First-principles data

According to r²SCAN with half a core hole, an O atom (neighbours Zn at 2.00 Å (which has 4 O), Zn at 2.02 Å (4 O), Zn at 2.07 Å (4 O), In at 2.12 Å (4 O); 2.32 Å from the defect) at an O vacancy (charge +2; the missing O was bonded to 2 In and 1 Zn; nearest metals Zn at 2.1 Å, In at 2.4 Å, In at 2.8 Å, Zn at 3.1 Å and Zn at 3.1 Å) in amorphous In-Ga-Zn oxide (In:Ga:Zn = 2:1:3) (1 eV broadening, energy scale calibrated to ZnO's measured peak) (remark: such values missed their lab check; a learned potential made the glass; includes a lasting rearrangement of the glass) has an E$_{onset}$ (O K-edge, σ = 0.25 Mb) of 531.67 eV, an O K-edge absorption centroid position in the 528–548 eV window of 538.29 eV, an O K-edge XAS peak position (1st of 2 peaks) of 535.0 eV and an O K-edge photoabsorption peak location (no. 2 of 2) of 537.2 eV.

At the LAK with a full core hole on r²SCAN geometries level, a random O atom in amorphous In-Ga-Zn oxide (In:Ga:Zn = 5:1:6) (defect-free) (remark: such values missed their lab check; a learned potential made the glass) shows a photon energy at which the O K-edge cross-section first reaches 0.25 Mb, averaged over the 10 sites bonded to 3 In and 1 Zn (1 eV broadening, calibrated to the measured ZnO peak) of 531.57 eV, an O K-edge XAS onset energy averaged over the 3 sites coordinated by 4 In (at a cross section of 0.25 Mb, broadened by 1 eV, aligned to the experimental ZnO peak) of 531.42 eV, a mean O K-edge absorption onset over the 5 sites bonded to 1 In, 1 Ga and 2 Zn (cross-section threshold 0.25 Mb, 1 eV broadening, calibrated to the measured ZnO peak) of 532.17 eV, a photon energy at which the O K-edge cross-section first reaches 0.25 Mb, averaged over the 3 sites bonded to 1 In and 2 Zn (1 eV broadening, calibrated to the measured ZnO peak) of 531.46 eV, a photon energy at which the O K-edge cross-section first reaches 0.25 Mb, averaged over the 7 sites bonded to 1 In and 3 Zn (1 eV broadening, calibrated to the measured ZnO peak) of 531.79 eV and an O K-edge XAS onset energy averaged over the 3 sites coordinated by 4 Zn (at a cross section of 0.25 Mb, broadened by 1 eV, aligned to the experimental ZnO peak) of 532.01 eV.

At the r²SCAN with half a core hole level, an O atom (neighbours Ga at 1.86 Å (which has 4 O), In at 2.10 Å (4 O), In at 2.14 Å (5 O)) in InGaZnO$_{4}$ in a low-density amorphous state at 5.53 g/cm³ (defect-free, quenched sample 6, 1 eV broadening, energy scale calibrated to ZnO's measured peak) (remark: such values missed their lab check; a learned potential made the glass) shows an E$_{onset}$ (O K-edge, σ = 0.25 Mb) of 531.64 eV, an O K-edge absorption centroid position in the 528–548 eV window of 538.45 eV and an energy of the absorption maximum in the single-peaked O K-edge spectrum of 535.0 eV.

At the r²SCAN with half a core hole level, an O atom (neighbours Ga at 1.88 Å (which has 4 O), Ga at 1.90 Å (4 O), Ga at 1.92 Å (5 O)) in amorphous Ga-Zn oxide (Ga:Zn = 2:1) (defect-free, quenched sample 6, 1 eV broadening, energy scale calibrated to ZnO's measured peak) (remark: such values missed their lab check; a learned potential made the glass) shows an E$_{onset}$ (O K-edge, σ = 0.25 Mb) of 533.02 eV, an O K-edge absorption centroid position in the 528–548 eV window of 539.21 eV, an O K-edge XAS peak position (1st of 2 peaks) of 536.3 eV and an O K-edge photoabsorption peak location (no. 2 of 2) of 539.1 eV.

At the LAK with a full core hole on r²SCAN geometries level, the mean spectrum of 8 random O atoms in amorphous oxide with a metal composition of In:Ga:Zn = 2:3:1 (defect-free, quenched sample 8, 1 eV broadening, energy scale calibrated to ZnO's measured peak) (remark: such values missed their lab check; a learned potential made the glass) shows an E$_{onset}$ (O K-edge, σ = 0.25 Mb) of 532.33 eV, an O K-edge absorption centroid position in the 528–548 eV window of 538.61 eV and an energy of the absorption maximum in the single-peaked O K-edge spectrum of 534.6 eV.